Calculated properties

compound, symmetry, system, functional, remark, magnetic moment [μB per atom], experiment
FeIr4In3, P4/mmm, +2.4% biaxial strain in the (001) plane, GAM, doubtful: it relaxed to a cell whose proportions differ from the given one's by over 8%, 0.60, -
MoRh₂Al₃, No. 123, -, PBEsol, -, 0.06, -
Ba2CoOsO6, Fm-3m, -, LDA, -, 0.39, -
LaFe₄Al₈, No. 139, -, PBEsol, -, 0.43, -
NiTaF₆, No. 123, "P4/mmm ordered phase, 33% dissimilar pairs", PBEsol+U, -, 0.25, -
FrCrTe₂, No. 166, cell parameters taken from FrCrSe₂, MS2, -, 0.75, -
AgCrTeF₂, No. 123, parallel spin alignment, r2SCAN, -, 0.67, -
NpOSe, No. 129, +1.6% uniaxial strain parallel to [100], TASK, -, 1.00, -
CuFeBi, No. 129, +0.8% uniaxial strain parallel to [001], HSE06, -, 0.92, -
CMn₂, No. 12, +−+− spin arrangement, AM05, -, 0.00, -
FePt₂Ni, No. 123, -, N12, -, 0.98, -
L10 CoNi, -, Cmmm starting structure, MS1, -, 1.23, "Co0.5Ni0.5 (alloy, fcc, Fm-3m): saturation moment per atom 1.173 μB (298 K)"